- Si(CH3)2 adsorbed on Cu(111): rev-vdW-DF2 shortest adsorbate-to-substrate Si–Cu bond distance 2.34 angstrom, internal C-H bond length of the adsorbate 1.10 angstrom, internal C-Si bond length of the adsorbate 1.90 angstrom